Calculated properties

- solid Fe(C7H8BO2)(C5H5) (C7H8BO2 has SMILES c1cc[c-](B2OCCO2)c1), molecular crystal, space group P212121, 4 formula units per primitive cell: r2SCAN-D4//rev-vdW-DF2 (remark: the same calculation in rev-vdW-DF2 missed its lab check on differences between like compounds) vibrationless sublimation energy Δ_subE at 0 K 103.8 kJ/mol, sublimation enthalpy ΔH_sub at 298 K 97.7 kJ/mol, van der Waals (D4) contribution to the static-lattice sublimation energy 61.3 kJ/mol
- a-GeS₂, one Ne atom, at one cell's bottleneck, centred 2.39 Å from the nearest atom of the undisturbed glass, closest contact Ne to S 2.75 Å, at the transition state: r2SCAN+rVV10 (remark: a learned potential made the glass; the barrier is only a lower bound for its path; the top is approximate, as no saddle converged) highest harmonic frequency from the guest-only partial Hessian 200 cm^-1, 2nd highest harmonic vibrational wavenumber of the guest in the rigid glass 90 cm^-1
- amorphous In2O3, In atom (with a share of the trapped electrons; neighbours O at 2.11, 2.24, 2.36 and 2.37 Å; nearest metal In at 2.82 Å; 2.71 Å from the defect) at interstitial H (charge -1; as a hydroxyl; nearest metals In at 2.5 Å, In at 2.6 Å, In at 2.7 Å, In at 2.8 Å and In at 2.9 Å): r²SCAN (remark: such values missed their lab check, which had only other elements; a learned potential made the glass; it may ionize in a larger cell; metals trap two of the electrons, and in HSE06 such forms are almost never as stable as charge +1; includes a lasting rearrangement of the glass) ¹¹⁵In nuclear quadrupole coupling constant (C_Q) -282 MHz, EFG asymmetry parameter η 0.32
- diamond (carbon), Be_C-v_C associate, net spin 1 μB at charge -1 and 2 μB at charge -2: DD-r2SCAN (remark: such values missed their lab check) Franck–Condon energy E_FC in final charge state -1, from the ground-state geometry of initial charge state -2 0.08 eV, dimensionless Huang–Rhys coupling constant S for the defect relaxing in charge state -1 from its charge -2 geometry 1.5, 1D effective phonon energy ħΩ, charge -1, -1/-2 CCD 54 meV, Franck–Condon energy E_FC in final charge state -2, from the ground-state geometry of initial charge state -1 0.20 eV, dimensionless Huang–Rhys coupling constant S for the defect relaxing in charge state -2 from its charge -1 geometry 2.9, 1D effective phonon energy ħΩ, charge -2, -1/-2 CCD 68 meV
- fluorinated rutile SnO₂(110) (9.3 F/nm²), top Sn atom (originally bonded to 5 O and 1 F) carrying 3 C2H5 (the surface has 3 F fewer), 1.29 nm² cell: r2SCAN+rVV10 (remark: a state may be metastable; sensitive to the slab's thickness) Bader charge on Sn 1.67 e, combined Bader charge of the ligands -0.83 e, outward atomic displacement of Sn 2.60 Å, minimum Sn-surface bond length 2.17 Å, no. of Sn-surface bonds left 1
- gaseous Ge(OEt)3, name: triethoxogermanium: binary-encounter-Bethe (BEB) theory on G0W0 levels//ωB97X-D3(BJ) (remark: not checked against measurements) total electron-impact ionization cross section at 70 eV 26.3 Å², total electron-impact ionization cross section at 100 eV 25.9 Å², total electron-impact ionization cross section at 200 eV 20.8 Å², total electron-impact ionization cross section at 500 eV 12.4 Å², total electron-impact ionization cross section at 1000 eV 7.51 Å²
- ferroelectric strontium bismuth tantalate, In_Bi: HSE (remark: a lower state may be missing; the host's gap is unsure) ε(0/2−) − E_v 3.36 eV, E_c − ε(0/2−) 0.40 eV
- amorphous In-Zn mixed oxide with a molar In-to-Zn ratio of 5:1, In atom (bonded to 5 O; 3.92 Å from the defect) at interstitial H (charge -1; as a hydroxyl; nearest metals In at 2.5 Å, In at 2.5 Å, In at 2.6 Å, In at 2.9 Å and In at 2.9 Å): LAK on r2SCAN geometries (remark: such values missed their lab check, which had only other elements; a learned potential made the glass; the structure isn't a minimum in HSE06; it may ionize in a larger cell; metals trap two of the electrons, and in HSE06 such forms are almost never as stable as charge +1; includes a lasting rearrangement of the glass) ¹¹⁵In nuclear quadrupole coupling constant (C_Q) 161 MHz
- aqueous silicon–silicon bond oxidation in the Si(OH)₃–SiH₂OH cluster model of Si with peracetic acid as the oxidizer, 3 further explicit waters, etchant at 1 mol/L, multistep oxidation: PBE0-D3(BJ)/SMD//B3LYP-D4 (remark: this method missed its lab check) Gibbs free energy of association of the separated reactants into the reactant complex at 25 °C 5.5 kJ/mol, G_rel of the 1st TS (forming Si–O bond, 25 °C, zero at separated reactants) 73.6 kJ/mol, ΔG of the pre-cleavage intermediate measured from the separated reactants at 25 °C 43.5 kJ/mol, Gibbs free energy change from the free reactants to the second transition state (Si–O bond forms as the Si–Si and O–O bonds break) at 25 °C 55.8 kJ/mol, ΔG_PC relative to isolated reactants (T = 25 °C) -558.3 kJ/mol
- post-reaction complex for the gas-phase silyl transfer IrCl₃ + SiH₂Cl₂ → Ir(SiHCl₂)Cl₂ + HCl, triplet: PW6B95-D3(BJ)//ωB97X-D3(BJ) (remark: not checked against measurements; strong spin-orbit coupling is left out) enthalpy relative to the separated reactants at 298 K -108.9 kJ/mol
- an extra O atom in amorphous Ti60Ni40, in one cell, at the highest saddle of the easiest endless path, with nearby atoms Ti 1.90, Ni 1.97, Ti 1.99, Ti 2.07 Å away: r²SCAN (remark: a learned potential made the glass) Bader charge on O -1.30 e, estimated partial volume per O atom 9.8 Å3, change in total magnetic moment of the supercell when O is added -0.58 μB, maximum host-atom displacement d_max (found for nickel) 0.43 Å
- amorphous In-Ga-Zn oxide (In:Ga:Zn = 1:1:2), random atom, defect-free: LAK ΔSCF on r2SCAN geometries (remark: not checked against measurements; a learned potential made the glass) ΔE_B(O 1s) averaged over the 3 sites with a first coordination shell of 1 Ga and 3 Zn, measured from the mean O value in the film without defects -0.05 eV, site-averaged O 1s CLS in 2 In + 1 Ga + 1 Zn coordination (5 sites, site BE minus mean O BE in the defect-free film) 0.00 eV, ΔE_B(O 1s) averaged over the 6 sites with a first coordination shell of 2 In and 2 Zn, measured from the mean O value in the film without defects -0.11 eV, ΔE_B(O 1s) averaged over the 3 sites with a first coordination shell of 3 In and 1 Zn, measured from the mean O value in the film without defects -0.19 eV, site-averaged O 1s CLS in 1 In + 1 Ga + 2 Zn coordination (6 sites, site BE minus mean O BE in the defect-free film) 0.04 eV
- α-cristobalite SiO₂(101) surface with 4.9 single silanol groups/nm², reaction La-O-H* + TiCl4 → La-O-TiCl3* + HCl (next cycle's ligand exchange; following O-H* + LaCp3 → O-La(C5H5)2* + CpH and then O-La(C5H5)2* + H2O → O-La(C5H5)(OH)* + CpH and then O-La(C5H5)(OH)* + H2O → O-La(OH)2* + CpH; the grafted La is bonded to two O and two OH of the surface), 1.63 nm² cell: r2SCAN+rVV10 (remark: the starting surface has a lower form; charges from the smooth valence density) effective Bader charge at the TS geometry of the O atom taking part in the reaction -1.16 e, effective Bader charge at the TS geometry of the H atom taking part in the reaction 0.57 e, effective Bader charge at the TS geometry of the Ti atom taking part in the reaction 2.07 e, effective Bader charge at the TS geometry of the Cl atom taking part in the reaction -0.65 e
- α-Al₂O₃(11̄02) (hydroxylated, terminal OH: 4.1 nm⁻², bridging OH: 4.1 nm⁻²), band of the antisymmetric C-H stretch of CH3 bonded to Si (6 modes per cell) at the reacting site after the step O-H* + SiMe3(NMe2) → O-SiMe3* + HNMe2, 1.2 nm² cell: rev-vdW-DF2 (remark: not checked against measurements; the product may have lower forms) IR intensity per cell from the dynamic dipole normal to the surface 23 km/mol
- fluorinated (111) facet of bixbyite Y₂O₃ carrying 3.1 F per square nanometre, reaction Y* + 3 F* + pyridine(g) → Y vacancy + YF3(py)(g) (py = pyridine) at a top Y atom (originally bonded to 3 O and 3 F), 1.94 nm² cell: ωB97M-V//r2SCAN+rVV10 (remark: not checked against measurements) overall ΔE per removed atom 7.55 eV
- gaseous CF2=CFCH=CH2, name: 1,1,2-trifluoro-1,3-butadiene: binary-encounter-Bethe (BEB) theory on G0W0 levels//ωB97X-D3(BJ) (remark: this method missed its lab check) peak value of the total electron ionisation cross-section Q_ion 11.5 Å²
- Ti-substituted 2H-MoSe₂ (P63/mmc, 4.17% of Mo replaced, N_Ti = 6.7×10²⁰ cm⁻³), bulk layered crystal, periodic array of neutral dopants, at the undoped r2SCAN+rVV10 lattice: r2SCAN on r2SCAN+rVV10 geometries (remark: not checked against measurements) change in the Fermi level's distance below the VBM on including SOC (rigid bands of the undoped host holding as many holes) -0.019 eV
- substitutional Co on the Ru site at the Σ7(321)[1̄11] symmetric tilt grain boundary in CsCl-type RuAl, 3.0 solute atoms per nm²: LDA + Landauer transport (remark: the same calculation in r2SCAN missed its lab check on pure metals' clean boundaries; the functionals differ widely on the added resistance; what a magnetic solute adds depends strongly on the functional; the functionals differ on the solute's moment; may not be converged; its magnetic state is unsure) ΔRA relative to the clean boundary -0.21 fΩ m², area-specific resistance 0.857 fΩ m², R̄ 54.0 %, G/A (Landauer) 0.6299 ×10¹⁵ S/m²
- the reaction MoOI4* → MoI4* + O* on Si-terminated Mo5Si3(110): r2SCAN+rVV10//rev-vdW-DF2 (remark: the same calculation in rev-vdW-DF2 missed its lab check; the barrier may be far too high, as the path may not begin at the reactant's lowest pose) activation energy from the adsorbed reactant 0.63 eV, saddle-point energy with respect to the gaseous reactant -4.28 eV
- CuGaP₂S₆ monolayer with the CuInP₂S₆ prototype structure, in a form with the mobile ion in the middle plane, moved towards the other metal, on the polar form's lattice: GGA-PBEsol (remark: not checked against measurements) energy measured from the polar state 179.28 meV per 10-atom cell
- near-interface carbon interstitial in SiO₂/4H-SiC(11̄00), 1.2 Å into the amorphous SiO2 from interface 2, bonded to 1 C + 3 Si at charge +2, bonded to 4 Si at charge -2, Fermi level at the VBM of 4H-SiC, against graphite: HISS (remark: one site in one model; includes a wider rearrangement of the stack; the defect moves or rebonds away from this site; not converged with the cell's size; not checked against measurements) E^f (q = 0) 2.69 eV
- wurtzite-type AlN with zinc substituted on 4.17% and tin on 4.17% of the cation sites, stress-free, one quasi-random Al44Zn2Sn2N48 cell, lowest unconstrained path found for polarization reversal in 48 formula units: LDA (remark: not checked against measurements) switching barrier E_b 92.7 meV per formula unit
- reaction of WOF₂I₂ with HI to form WOFI₃ and HF in the gas phase: ωB97X-D3(BJ) entropy change of the reaction at 298 K and 1 bar 0.8 J/(mol K), change in zero-point energy on reaction 5.4 kJ/mol
- zinc oxide (ZnO), Sc_Zn, in its lowest form at each charge: DD-r2SCAN (remark: not checked against measurements) P_min (q = +1, E_F at VBM), lowest principal value of the elastic dipole tensor P_ij (P > 0 for expansion) 4.2 eV, intermediate principal double-force moment of the defect (elastic dipole, positive = expansive), charge +1, Fermi level at the top of the valence band 7.0 eV, largest principal value of the elastic dipole tensor in charge state +1 with the Fermi level at the VBM (positive for lattice expansion) 7.0 eV